corundum (aluminum(III) oxide), defect pair of substitutional Y on the Al site and substitutional Zr on the Al site (Y$_{\mathrm{Al}}$–Zr$_{\mathrm{Al}}$), charge 0, spin 1/2, about C3 symmetry, nucleus: Al with 6 O at 1.82 to 1.99 Å, 2.91 Å from the atom with the most spin, mean of 3 alike by PBEsol on HSE06 geometries (remark: the isotropic part lacks core polarization) -> ²⁷Al Fermi contact coupling A$_{iso}$ 7.68 MHz, axial part b of the aluminum-27 hyperfine interaction (A∥ = A$_{iso}$ + 2b) 0.46 MHz